Calculated properties

When a defect pair of antisite C on the Si sublattice and Si-site P in 4H-carborundum (4H polytype, charge 0, spin 1/2, on the quasi-cubic site of Si and the quasi-cubic site of Si, about C1 symmetry, nucleus: Si with 4 C at 1.88 to 1.90 Å, 2.68 Å from the atom with the most spin) is calculated with PBEsol on HSE06 geometries (remark: this charge is never the stable one), the net spin within the atom's Voronoi cell is 0.033 electrons.

We ran PBEsol on HSE06 geometries on a defect pair of Zr-site Ge and Zr-site Ge in monoclinic zirconium oxide (charge -1, spin 1/2, about C1 symmetry, nucleus: O with 3 Zr at 2.13 to 2.18 Å, 2.54 Å from the atom with the most spin) (remark: this charge is never the stable one) and found that its ¹⁷O A_iso is -61.2 MHz, its ¹⁷O anisotropic HFCC A_aniso (A∥ = A_iso + 2A_aniso) is -12.7 MHz, its ¹⁷O NQCC is -0.84 MHz and its net spin within the atom's Voronoi cell is 0.096 electrons.

When CH3C(CH)NC(CH2)NC(CH2)CH3* → CH3C(CH)NC(CH2)NC(CH2)CH2* + H*, Al/Cu-terminated η2-CuAl(001), axes b < c < a is calculated with rev-vdW-DF2 (remark: not checked against measurements), the reaction energy at infinite separation of the adsorbed species is 0.54 eV.

When the reactant complex of the gas-phase protolysis MoF5 + H2O2 → Mo(OOH)F4 + HF (doublet) is calculated with r2SCAN-D4//ωB97X-D3(BJ) (remark: not checked against measurements), the relative enthalpy at 298 K (vs. separated reactants) is -83.8 kJ/mol.

When W on Ga's site near the interface of amorphous SiO2 on amorphous InGaZnO4 (0.3 Å into the amorphous InGaZnO4 from interface 1) is calculated with HISS (remark: one site in one model; shallow levels aren't counted), the energetically favored charge state with the Fermi level at the top of the valence band of amorphous InGaZnO4 is 3 e and the most stable charge state when EF lies at the CBM of a-InGaZnO4 is 1 e.

When a defect pair of N-site C and Al-site Ti in wurtzite aluminium nitride (P6_3mc, no. 186) (charge -1, spin 1/2, about Cs symmetry, nucleus: C with 3 Al at 1.89 to 1.92 Å and 1 Ti at 1.93 Å, part of the defect, 1.93 Å from the atom with the most spin) is calculated with r2SCAN on HSE06 geometries, the net spin within the atom's Voronoi cell is -0.024 electrons.

We ran RPBE//rev-vdW-DF2 on the reaction SiCl4* → SiCl3* + Cl* on Si-terminated PtSi(011) (axes b < a < c) precovered with 10.1 Pt per nm² (1.58 nm² cell) (remark: the surface itself rearranges; an adsorbed state may be short-lived) and found that its reverse Ea relative to isolated adsorbed products is 1.67 eV.

When the bcc W Σ9 (114)[1-10] symmetrical tilt grain boundary containing P (1.17 solute atoms per nm²) is calculated with DFT (r2SCAN) (remark: this method missed its lab check), the segregation energy at the most stable site, relative to the most stable site in bulk W (negative = bound) is -3.01 eV.

We ran r2SCAN+rVV10 on the reaction TiCl4 → TiCl3* + Cl* (dissociative adsorption) on bare Ir(111) (1.02 nm² cell) (remark: this method missed its lab check on barriers; a lower path may exist) and found that its Ea (relative to the adsorbed state) is 0.33 eV, its ΔE‡ measured from the infinitely separated reactants is -2.03 eV and its ΔE‡_rev is 0.17 eV.

We ran LAK on r2SCAN geometries on a Ga atom (bonded to 4 O; 3.89 Å from the defect) at interstitial H (charge +1; as a hydroxyl; nearest metals Ga at 2.3 Å, Zn at 2.3 Å, Ga at 2.6 Å, Ga at 2.7 Å and Ga at 2.8 Å) in amorphous Ga-Zn oxide (Ga:Zn = 5:1) (remark: such values missed their lab check; a learned potential made the glass; includes a lasting rearrangement of the glass) and found that its ⁷¹Ga quadrupolar coupling constant C_Q is 15.8 MHz.

We ran PW6B95-D3(BJ)//ωB97X-D3(BJ) on the reaction of RhF6 with CH3CH2OH to form Rh(CH3CH2O)F5 and HF in the gas phase (remark: the same calculation in ωB97M-V missed its lab check on activation energies; spin-contaminated) and found that its relative enthalpy of the transition state at 298 K, doublet path, step 2/2, versus separated reactants is 24.0 kJ/mol.

We ran rev-vdW-DF2 on solid Mg(C14H29OSi2)2 (C14H29OSi2 has SMILES C[Si](C)(C)[CH-]C=C(CC1CCCO1)[Si](C)(C)C) (molecular crystal, space group Pccn, 4 formula units per primitive cell) and found that its D_calc is 1.074 g/cc, its lattice constant along the shortest cell axis is 11.920 Å, its second-longest unit-cell edge is 15.096 Å and its largest lattice constant is 19.366 Å.

When zirconium atom replacing rhodium at the Σ3 [1-10](111) symmetric tilt grain boundary in RhAl of CsCl type (one solute atom per 0.61 nm²) is calculated with RPBE (remark: not checked against measurements), the E_seg at the most stable segregation site, relative to a substitutional site in bulk RhAl (negative if bound) is -2.14 eV.

We ran DD-r2SCAN on a defect pair of Ga-site Ca and H in an interstitial position in wurtzite gallium(III) nitride (in its lowest form at each charge) (remark: not checked against measurements) and found that its lowest principal elastic dipole moment at charge +1 and EF = Ev (positive sign: defect expands the lattice) is 14.5 eV, its second-largest principal value of the elastic dipole tensor Pij at q = +1 with the Fermi level at the valence band edge (positive sign for expansion) is 19.6 eV and its largest eigenvalue of the defect force-dipole tensor at charge +1, with the Fermi level at the valence band edge (positive when the defect expands the lattice) is 20.0 eV.

When volume diffusion of Au in fcc Rh is calculated with DFT (PBEsol) (remark: the same calculation in r2SCAN missed its lab check), the overall diffusion activation energy (migration plus any defect formation) is 3.81 eV.

When the gas-phase oxidative addition Rh(C2H4)2(acac) + SiH2Cl2 → RhH(SiHCl2)(C2H4)2(acac) (acac: acetylacetonate) is calculated with ωB97M-V//ωB97X-D3(BJ) (remark: this method missed its lab check on transition metals' reaction enthalpies; a species has a lower, rearranged form), the enthalpy of reaction at 298 K is -33.2 kJ/mol, the reaction Gibbs energy ΔrG at 100 °C and 1 bar is 29.0 kJ/mol, the reaction Gibbs energy ΔrG at 200 °C and 1 bar is 46.2 kJ/mol, the reaction Gibbs energy ΔrG at 300 °C and 1 bar is 63.3 kJ/mol and the reaction Gibbs energy ΔrG at 400 °C and 1 bar is 80.3 kJ/mol.

We ran HSE06 on r2SCAN+rVV10 geometries on vacancy-compensated Sc-doped Zn0.67Mg0.33O in the layered hexagonal phase, kept flat, with 12.5% Sc and 6.25% vacancies per cation site (stress-free, one quasi-random Zn23Mg16Sc6O48 cell) (remark: not checked against measurements) and found that its energy relative to the wurtzite-type (B4) structure is -0.6 meV per formula unit.

When gaseous N2O (name: nitrous oxide) is calculated with binary-encounter-Bethe (BEB) theory on G0W0 levels//ωB97X-D3(BJ) (remark: not checked against measurements), the total electron-impact ionization cross section at 15 eV is 0.206 Å², the total electron-impact ionization cross section at 20 eV is 0.789 Å², the total electron-impact ionization cross section at 30 eV is 2.17 Å², the total electron-impact ionization cross section at 50 eV is 3.60 Å², the total electron-impact ionization cross section at 70 eV is 4.14 Å² and the total electron-impact ionization cross section at 100 eV is 4.32 Å².

We ran r2SCAN ΔSCF on r2SCAN+rVV10 geometries on an O atom (in O2Ru; bonded to Ru) of reacted RuO4 (split into ClO2Ru (with Cl from the slab, on Si) and 2 × O (on Si)) on chlorine-terminated silicon (111) with one chlorine atom on each outermost silicon atom (coverage 0.87 per nm²) (remark: not checked against measurements; other products may be lower) and found that its O 1s binding-energy shift excluding final-state relaxation, relative to O bound to Ru in gaseous RuO4 is 0.23 eV.

We ran HSE06 on r2SCAN geometries on a Zn atom (with a share of the trapped electrons; neighbours O at 1.92, 1.99 and 2.13 Å; nearest metal Zn at 2.39 Å; 1.83 Å from the defect) at an O vacancy with one H 3.9 Å away (charge -1; as H on metal; the missing O was bonded to 1 In and 3 Zn; the metals nearest to the vacant site are Zn at 1.5 Å, Zn at 1.7 Å, Zn at 1.8 Å, Zn at 2.6 Å and Zn at 2.9 Å) in amorphous In-Zn-O with In:Zn = 1:3 (remark: such values missed their lab check; a learned potential made the glass; metals trap two of the electrons, and in HSE06 such forms are almost never as stable as charge +1) and found that its C_Q(⁶⁷Zn) is 25.1 MHz and its quadrupolar asymmetry parameter ηQ is 0.67.

We ran LAK on r2SCAN geometries on a Ga atom (neighbours O at 1.88, 1.91, 1.92 and 1.93 Å; H at 1.72 Å; nearest metal Ga at 2.83 Å; 1.72 Å from the defect) at interstitial H (charge -1; as H on metal; nearest metals Ga at 1.7 Å, In at 2.1 Å, Ga at 2.5 Å, Ga at 3.1 Å and Ga at 3.4 Å) in amorphous In-Ga-O with In:Ga = 1:2 (remark: such values missed their lab check; a learned potential made the glass; usually not the lowest form at this charge) and found that its ⁷¹Ga quadrupolar coupling constant C_Q is 22.7 MHz and its quadrupolar asymmetry parameter ηQ is 0.34.

We ran HSE06 on r2SCAN geometries on an In atom (bonded to 5 O and 1 H; to 6 O without the defect; 2.09 Å from the defect) at an O vacancy holding one H (charge -1; as H on metal; the missing O was bonded to 3 In and 1 Zn; nearest metals In at 2.0 Å, In at 2.0 Å, Zn at 2.3 Å, In at 2.5 Å and In at 3.7 Å) in amorphous oxide with a metal composition of In:Ga:Zn = 5:1:3 (remark: such values missed their lab check, which had only other elements; a learned potential made the glass; it may ionize in a larger cell; metals trap two of the electrons, and in HSE06 such forms are almost never as stable as charge +1) and found that its ¹¹⁵In NQCC (C_Q) is -142 MHz.

When a defect pair of O-site S and Si-site Zr in low quartz (silicon dioxide) (charge +1, spin 1/2, about C1 symmetry, nucleus: O with 1 Si at 1.61 Å and 1 Zr at 1.94 Å, 2.82 Å from the atom with the most spin) is calculated with DD-PBE0 on HSE06 geometries, the ¹⁷O A_iso is -14.9 MHz, the ¹⁷O anisotropic HFCC A_aniso (A∥ = A_iso + 2A_aniso) is -4.40 MHz, the ¹⁷O NQCC is -2.88 MHz and the net spin within the atom's Voronoi cell is 0.028 electrons.

We ran HSE06-D3(BJ)//r2SCAN+rVV10 on the reaction PH3(g) + Cl* → PH2* + HCl(g) (exchange with a surface group; the molecule's H atom bonds to the surface group's Cl atom, and the rest of the molecule stays on the surface) at a surface In atom on otherwise clean InAs(110) surface (a neighbouring As bears H, 1.57 nm² cell) (remark: not checked against measurements; no saddle was found; the barrier may be largely the molecule's release from another site) and found that its Ea (relative to the adsorbed state) is 1.97 eV.

We ran PBEsol ΔSCF on HSE06 geometries on a Ga atom (bonded to 3 O at 1.83 to 1.84 Å and 1 N at 1.87 Å; bonded to the added N; 6.8 Å into the amorphous InGa3Zn2O8 from the interface) at N on O's site with added H (charge 0; 4.9 Å into the amorphous InGa3Zn2O8 from the interface) in a stack of amorphous HfO2 film on amorphous InGa3Zn2O8 (remark: atoms' shifts narrowly missed their lab check; one small model of the interface; includes a wider rearrangement of the stack) and found that its Ga 2p CLS vs. mean BE inside defect-free a-InGa3Zn2O8 is -0.59 eV, its Ga 2p core-level shift in the initial-state approximation, relative to the average for atoms inside the amorphous InGa3Zn2O8 in the absence of the defect is -0.38 eV and its final-state relaxation component of the gallium 2p photoemission shift from the average line inside the amorphous InGa3Zn2O8 before the defect is introduced is -0.21 eV.

We ran hybrid DFT (HSE06) on Sc-site Er in ordered Sc0.125Al0.875N (Cm, no. 8) (an ordered alloy) and found that its zero-phonon line (ZPL) for electron capture at q = +1 is 4.90 eV, its Franck–Condon shift for electron capture at charge +1 is 0.76 eV, its mean phonon energy of the q → q − 1 electron-capture transition with q = +1 is 72 meV, its lower limit of the Huang-Rhys parameter for electron capture at q = +1 is 10.6, its classical electron capture barrier ΔEb (initial charge +1) is 5.63 eV and its peak emission energy Eem for electron capture at charge +1 (if radiative) is 4.14 eV.

When an O atom (neighbours Ga at 1.83 Å (which has 4 O), In at 2.12 Å (4 O), In at 2.13 Å (4 O); 2.69 Å from the defect) at an O vacancy (charge 0; the missing O was bonded to 3 In; nearest metals In at 1.4 Å, In at 2.1 Å, In at 2.2 Å, Ga at 3.1 Å and Zn at 3.3 Å) in amorphous oxide with a metal composition of In:Ga:Zn = 2:3:1 is calculated with HSE06 on r2SCAN geometries (remark: such values missed their lab check; a learned potential made the glass), the ¹⁷O QCC (C_Q) is 5.59 MHz and the quadrupolar asymmetry parameter ηQ is 0.61.

When a C atom (bonded to H, O and 2 C) of intact adsorbed AlMe2(OiPr) on unpassivated germanium (100) in the p(2×2) tilted-dimer structure (coverage 0.78 per nm²) is calculated with PBEsol ΔSCF on r2SCAN+rVV10 geometries (remark: its lab check passed, but had no case like this), the C 1s core ionization energy (relative to the vacuum level of the surface with no adsorbate, calibrated using one experimental peak) is 291.20 eV.

We ran r2SCAN on r2SCAN+rVV10 geometries on a free-standing 4-cation-layer (0001) slab of hexagonal P-3m1 La2O3 (indexed on a 3.9 × 3.9 × 6.1 Å cell, 2×2 cell, with 5 HF taken up on each face per 53 Å² cell) (remark: not checked against measurements; the film left that phase as it relaxed, and what it became depends on the search; the phase may yet survive in DFT; sensitive to the arrangement of H) and found that its vacuum-level difference ΔE_vac between the two sides (absolute value) is 0.01 eV.

We ran r2SCAN+rVV10 on polar orthorhombic (Pca21) ZrO2 with La on 6.25% of the cation sites and compensating vacancies on 1.56% of the O sites ((001) film at +2% biaxial strain, one quasi-random Zr30La2O63 cell) and found that its mean polar displacement of the anions from their fluorite sites is 0.247 Å.

We ran r2SCAN ΔSCF on r2SCAN+rVV10 geometries on a surface Ni atom (bonded to 9 Ni, and to C of the adsorbate; 0.1 Å above the adsorbate-free surface's top heavy atom; one of 4 alike) beside the adsorbed product of the step CoCp(CO)2 → Co(C5H5)(CO)* + CO* on bare Ni(111) (coverage 1.20 per nm²) (remark: its lab check passed, but had no case like this; the product may have lower forms; about the mean of a spin-split line) and found that its Ni 2p3/2 CLS relative to the substrate component is 0.02 eV, its initial-state term of ΔEB(Ni 2p3/2) relative to the substrate line is -0.42 eV and its final-state (screening) contribution to the Ni 2p3/2 binding energy shift from the substrate line is 0.44 eV.

When adsorbed N2 on rutile TiO2(110) after chlorination to 2.6 terminal plus 2.6 bridging Cl per nm² (coverage 0.87 per nm², intact) is calculated with rev-vdW-DF2//r2SCAN+rVV10 (remark: not checked against measurements; depends on the slab's thickness), the adsorption energy (negative if bound) is -0.34 eV.